First-principles data

formula & symmetry & case & functional & remark & result \\
\hline
(NH2 + H)/Si(100)-(2×1) at one pair per dimer with all NH2 along the same edge of the row & - & reaction N-H* + BCl3 → N-BCl2* + HCl (first ligand exchange), in-plane supercell area of 1.18 nm² & r2SCAN+rVV10 & not checked against measurements & initial-state adsorption energy ΔE_ads (negative if energetically favourable) -1.48 eV; reaction energy from separated reactants to separated products -0.61 eV; net energy change for adsorption plus surface reaction, starting from separated reactants and excluding product desorption -1.43 eV; energy change on desorption of the product molecule (adsorbed → gas) 0.81 eV \\
α-quartz SiO2 & P3221 & F on O's site next to F on O's site, charge +1, spin 1/2, about C1 symmetry, nucleus: O with 2 Si at 1.59 to 1.63 Å, 1.59 Å from the atom with the most spin, the lower in isotropic coupling's size of 2 such & HSE06 hybrid DFT & this charge is never the stable one & isotropic part of the ¹⁷O hyperfine tensor -38.6 MHz; axial component of the ¹⁷O hyperfine tensor, (A∥ − A_iso)/2 -7.92 MHz; ¹⁷O quadrupole coupling constant -5.63 MHz; η_Q 0.25; spin density integrated over the atom's Voronoi cell 0.048 electrons; integrated s spin density inside the atomic PAW sphere 0.005 electrons \\
sinoite (disilicon dinitride oxide) & - & carbon atom occupying a nitrogen lattice site, at the chemical-potential limit giving the lowest formation energy, Δμ(C) = 0 eV, Δμ(N) = -1.86 eV (elemental references) & r2SCAN with HSE06 band edges & not checked against measurements & E_f(q = +1, E_F = E_VBM) 1.59 eV; E_f(q = 0, E_F = E_VBM) 1.94 eV; E_f(q = -1, E_F = E_VBM) 4.74 eV; midgap formation energy 1.43 eV \\
aqueous GeH(OH)2-SiH3 + HF reaction (Ge–Si cleavage, SiGe cluster model) & - & 3 extra explicit H2O, [etchant] = 1 M, associative alternative to the lowest pathway found & ωB97M-V/SMD//B3LYP-D4 & this method missed its lab check; ωB97M-V's barriers for Ge and SiGe are far above those from measured etch rates & overall free-energy barrier ΔG‡ (25 °C, largest climb from the reactants or any earlier minimum) 161.2 kJ/mol \\
O-site N in amorphous Ga-Zn mixed oxide ([Ga]:[Zn] = 2:1) & - & O position with first-shell Ga at 1.84, 1.86, 1.87 Å in the undefected host, E_F at the CB minimum, (1/2)N2 and (1/2)O2 as energy references & r2SCAN meta-GGA & a learned potential made the glass; not checked against measurements, and a related check on crystals missed; a single hole may be bound too weakly; one site in one model & defect formation energy E^f[X^q] for q = 0 4.51 eV \\
amorphous InGaZnO4 generated with a cooling rate of 270 K/ps & - & In atom (bonded to 6 O; 3.59 Å from the defect) at an O vacancy holding two H (charge 0; as two H on metals; the missing O was bonded to 2 In, 1 Ga and 1 Zn; nearest metals Ga at 1.8 Å, In at 2.2 Å, In at 2.3 Å, Zn at 2.3 Å and In at 3.6 Å) & r2SCAN meta-GGA & not checked against measurements; a learned potential made the glass; with the core hole its sign may differ & In 1s BE shift (initial state only) vs. mean In BE of the defect-free film -0.10 eV; defect-induced initial-state shift in the In 1s binding energy of the same atom 0.08 eV \\
AlSb & F-43m & P on Al's site, neutral, 1e20 defects/cm³ & PBEsol (partly with r2SCAN force constants) + T-matrix and Boltzmann transport & the same calculation in r2SCAN missed its lab check; from a small supercell, whose images affect the defect strongly & 200 K lattice thermal conductivity 20.0 W m⁻¹ K⁻¹; 400 K lattice thermal conductivity 12.1 W m⁻¹ K⁻¹; 600 K lattice thermal conductivity 8.67 W m⁻¹ K⁻¹ \\
gaseous Zn(NHMe)⁺ & - & singlet, cation of: (methylamido)zinc & ωB97X-D3(BJ) & a ground state's spin is unsure; the ion is at best metastable & Hirshfeld partial charge on zinc 0.85 e; Hirshfeld charge on the methylamido ligand 0.15 e \\
gas-phase dissociation SeCl(NMe2) → SeCl + NMe2 & - & - & B2GP-PLYP-D3(BJ)//ωB97X-D3(BJ) & not checked against measurements & BDE at 0 K 2.36 eV \\
β-Si3N4(0001) surface with 6.0 NH2/nm² and 6.0 NH/nm² & - & reaction N-H* + SiH3(NSi2H6) → N-SiH2(NSi2H6)* + H2 (first ligand exchange), A = 1.50 nm² per surface cell & RPBE//r2SCAN+rVV10 & r2SCAN+rVV10 missed its lab check on barriers & E_a from the adsorbed state 1.42 eV; relative energy of the transition state (zero = separated reactants) 1.80 eV; reverse reaction barrier relative to the adsorbed product state 1.52 eV \\
gas-phase reaction Ge2H6 + H2O → GeH2(GeH3)(OH) + H2 & - & - & transition-state theory on PBE0-D3(BJ) & not checked against measurements; the barrier from the reactants' complex may be much higher & log10 of the reaction frequency per molecule (s⁻¹) in 100 Pa of co-reactant at 200 °C -17.3; log10 of the reaction frequency per molecule (s⁻¹) in 100 Pa of co-reactant at 300 °C -13.6; log10 of the reaction frequency per molecule (s⁻¹) in 100 Pa of co-reactant at 400 °C -11.0 \\
CO2 adspecies on the Al termination of CuAl2(001) (theta phase) & - & - & detailed balance with unit sticking on rev-vdW-DF2 & this method missed its lab check on binding energies & log10 of the desorption rate constant in s⁻¹ at 200 °C 1.6; log10 of the desorption rate constant in s⁻¹ at 300 °C 4.2; log10 of the desorption rate constant in s⁻¹ at 400 °C 6.0 \\
reaction Hf(N(CH3)2)2N* → Hf(N(CH3)2)N* + N(CH3)2* on Hf/N-terminated HfN(100) & - & - & harmonic transition-state theory on RPBE//rev-vdW-DF2 & the program warned about an electronic state; the saddle has no imaginary mode on a rigid slab & log10 of the reverse rate constant in s⁻¹ at 300 °C, per site at unit coverages 4.8 \\
product complex for the gas-phase ligand-exchange reaction RhCl(CO)2 + SiH2I2 → RhI(CO)2 + SiH2ClI & - & singlet spin state & r2SCAN-D4//ωB97X-D3(BJ) & not checked against measurements & 298 K enthalpy referenced to the isolated reactants -135.5 kJ/mol \\
F atom loss from gaseous CF3COF to form CF2CFO & - & parent molecule: trifluoroacetyl fluoride & r2SCAN-D4//ωB97X-D3(BJ) & not checked against measurements & BDE at 0 K 4.72 eV \\
amorphous TiO2 surface bearing 4.1 OH groups per nm² & - & reaction MoCl5 → MoCl4* + Cl* at a full inhibitor layer of acetic acid (bound by AcOH + OH* → C2H3O2* + H2O; 4.1 per nm²), less one molecule per cell,, 1.46 nm² surface unit cell, gas-phase pressure of 10 Pa & transition-state theory on r2SCAN+rVV10 & not checked against measurements; one patch of a glass that a learned potential made; with estimated vibrations & log10 of the frequency factor for reaction of the adsorbed molecule in s⁻¹ at 400 °C 13.2; log10[k(400 °C)/s⁻¹] for the adsorbed precursor state reacting 6.3 \\
amorphous In-Ga-Zn oxide (In:Ga:Zn = 1:1:4) & - & O atom (bonded to 1 In, 1 Ga and 2 Zn at 1.84 to 2.24 Å), defect-free, quenched sample 2 & LAK on r2SCAN geometries & such values missed their lab check; a learned potential made the glass & C_Q(¹⁷O) 3.09 MHz \\
amorphous Al2O3 surface bearing 7.2 OH groups per nm² & - & reaction [C3H7O]* + MoCl5 → Cl* + [C3H7O]MoCl4 at a full inhibitor layer of isopropanol (bound by iPrOH + OH* → C3H7O* + H2O; 3.6 per nm²), less one molecule per cell,, A = 1.11 nm² per cell & HSE06-D3(BJ)//r2SCAN+rVV10 & not checked against measurements; an unconfirmed saddle; one patch of a glass that a learned potential made; the slab has a lower form & ΔE_TS (vs. separated reactants) -0.97 eV; activation barrier relative to the adsorbed state 0.04 eV \\
Mo growth on Mo(110) by thermal ALD, half-cycle A: MoF5, half-cycle B: H2O & - & doses: 10 Pa for 2 s then 100 Pa for 10 s, with 5 s purges & a mean-field microkinetic model on rev-vdW-DF2 (worse than guessing on published processes) & this model missed its lab check; saturation is unsure, as dense layers rebuild the surface; no growth of Mo, with solid MoO2 favoured; that may be false, as this functional puts deposition too far uphill & net GPC (Mo, 200 °C) 0.00 atoms/nm²; net GPC (Mo, 300 °C) 0.00 atoms/nm²; net GPC (Mo, 400 °C) 0.00 atoms/nm² \\
AlCl* dissociation to Al* and Cl* on the Rh(111) surface & - & - & harmonic transition-state theory on RPBE//rev-vdW-DF2 & - & base-10 logarithm of the forward reaction rate constant in s⁻¹ at 200 °C -2.2; base-10 logarithm of the forward reaction rate constant in s⁻¹ at 300 °C 0.3; base-10 logarithm of the forward reaction rate constant in s⁻¹ at 400 °C 2.1; log10 of the reverse rate constant in s⁻¹ at 300 °C, per site at unit coverages 10.1; log₁₀ of the surface reaction probability per collision from the gas phase at 300 °C 0.0 \\
In-Nb co-doped m-Hf0.5Zr0.5O2 (P21/c), 12.5 cat% In and 12.5 cat% Nb & - & zero external stress, random alloy modelled by one Hf12Zr12In4Nb4O64 SQS & HSE06 hybrid DFT & not checked against measurements & calculated bandgap (counting any defect levels) 4.5 eV \\
amorphous In-Ga-Zn-O (In:Ga:Zn = 5:1:6) & - & In atom (neighbours O at 2.08, 2.13, 2.18, 2.26, 2.28 and 2.44 Å; nearest metal In at 3.17 Å; 1.74 Å from the defect) at an O vacancy (charge +2; the missing O was bonded to 4 In; nearest metals In at 1.7 Å, In at 2.1 Å, In at 2.3 Å, In at 2.5 Å and Zn at 3.2 Å) & HSE06 ΔSCF on r2SCAN geometries & not checked against measurements; a learned potential made the glass; includes a lasting rearrangement of the glass; without the cell's charged background, about 0.2 eV higher per unit of positive charge & In 3d chemical shift in binding energy, referenced to the average of all In sites in the defect-free film 0.16 eV \\
pristine rutile GeO2(110) & - & etch step HBr(g) → Br (on 1 Ge) + H (on 1 O) (HBr splitting its H-Br bond, starting over Ge and O), simulation cell of 1.07 nm² & HSE06-D3(BJ)//r2SCAN+rVV10 & sensitive to the slab's thickness & calculated electronic gap of the starting thin slab model, counting surface states 3.49 eV; E_HOMO − E_vac of the slab before reaction -9.17 eV; vacuum-aligned LUMO level of the starting slab -5.68 eV; calculated gap between the highest occupied and lowest unoccupied levels of the thin slab with adsorbed products, including surface states 3.07 eV \\
a shorted capacitor of tetragonal (P4mm) PbTiO3 (001) between RuO2-ended SrRuO3(001) electrodes & - & 25 cation planes thick, ending in PbO, cubic perovskite SrRuO3 strained to fit the film, abrupt single-domain model & r2SCAN+rVV10 & the same calculation in HSE06 missed its lab check; carriers spilled into the film in r2SCAN+rVV10, so barriers and fields reflect a pinned band edge, not the interface & E_C − E_F at the interface that the polarisation points away from 1.37 eV; conduction-band offset from the electrode Fermi level (P toward the interface) -0.03 eV; depth of the valence-band maximum below the electrode Fermi level (P away from the interface) 0.63 eV; hole barrier height for polarization directed toward the interface 2.03 eV \\
Cu(111) (clean surface) & - & HfCl4 adsorbed on a full inhibitor layer of CF3COOH (bound by CF3COOH → C2O2F3* + ½ H2; 6.1 per nm²), A = 1.48 nm² per cell & r2SCAN+rVV10 & not checked against measurements & adsorption energy for molecular (undissociated) adsorption, negative if favorable -0.39 eV \\
an isolated pair of neutral Ni and Rb atoms & - & lowest electronic state found, head-on collision, by centre-of-mass energy & scalar-relativistic MP2 & not checked against measurements; far from CCSD(T), as second order isn't enough & minimum interatomic separation R_min in a collision at 10 eV 1.444 Å \\
anation of aqueous [CoCl2(H2O)4] by Cl⁻ to give [CoCl3(H2O)3]⁻ and H2O & - & - & ωB97M-V/SMD//B3LYP-D4 with 12 explicit outer waters & this method missed its lab check; the method's mean absolute error on like measurements is 1.8 log units & decadic logarithm of the complexation constant at 25 °C -3.2; standard Gibbs free energy change for the reaction at 25 °C 18.2 kJ/mol \\
amorphous SiOCN with 11% H (modelled as Si40O40N18C10H14) & - & reaction Si-O + HF → Si-F + H-O of one molecule with one Si-O bond, at one 1.66 Å bond picked as typical, with the attacked Si bonded to 2 O, 1 N and 1 C, and the leaving O to 2 Si at an angle of 120° to the bond, in the product & r2SCAN+rVV10 & the glass is a bond-switching model; the attacked bond doesn't fully break & Bader charge on Si at the site of attack 3.12 e; leaving O Bader charge -1.50 e; AIM charge on the fluorine atom from the reactant molecule -0.87 e; net Bader charge on the transferring H 0.67 e \\
beta-gallium oxide & C2/m, #12 & fluorine atom occupying an oxygen lattice site, threefold-coordinated O site with two octahedral Ga neighbors, +1 charge state, free-carrier scattering neglected, defect concentration 1 × 10²⁰ cm⁻³ & HSE06 (partly with r2SCAN force constants) + T-matrix and Boltzmann transport & the same calculation in r2SCAN missed its lab check on dopants that give free carriers; the defect's scattering is probably a little low & average rate of phonon scattering by defects at 1.5 THz from bond-stiffness changes alone 0.57 ns⁻¹; average rate of phonon scattering by defects at 2 THz from bond-stiffness changes alone 2.7 ns⁻¹; average rate of phonon scattering by defects at 3 THz from bond-stiffness changes alone 17 ns⁻¹; average rate of phonon scattering by defects at 4 THz from bond-stiffness changes alone 33 ns⁻¹; average rate of phonon scattering by defects at 6 THz from bond-stiffness changes alone 41 ns⁻¹ \\
anatase TiO2:Lu,F (1 Lu replacing Ti, 1 F replacing O, 8-formula-unit cell) & - & lowest arrangement found, stress-free, space group Cmm2 & r2SCAN+rVV10 & not checked against measurements & smallest unit-cell parameter 3.778 Å; intermediate lattice parameter 3.821 Å; largest lattice constant 9.889 Å; unit-cell volume per formula unit (V/Z) 35.69 Å^3; maximum atomic displacement from ideal positions 0.56 Å \\
baddeleyite-type hafnium oxide & - & indium atom occupying a hafnium lattice site, charge state -1, free-carrier scattering neglected, defect concentration 1 × 10²⁰ cm⁻³, directionally averaged & HSE06 (partly with r2SCAN force constants) + T-matrix and Boltzmann transport & the same calculation in r2SCAN missed its lab check on dopants that give free carriers; the defect's scattering is probably a little low; the host's anharmonic force constants fit less well than usual & relative decrease in lattice thermal conductivity κ_L at room temperature 4.9 %; 300 K thermal resistivity rise due to defects 3.9 m K/kW \\
amorphous Si4O5N2 & - & one CO2 molecule, at one cell's bottleneck, in a ring of 7 Si, 3 N and 4 O atoms, centred 2.2 Å from the nearest atom of the undisturbed glass, closest contact O to O 2.42 Å, at the transition state & r2SCAN+rVV10 & a learned potential made the glass; for the intact gas, which may also react with the glass & q_Bader(molecule) -0.07 e; length of the molecule's longest bond 1.173 Å; maximum atomic displacement of the glass 0.62 Å; deformation energy of the glass 1.12 eV \\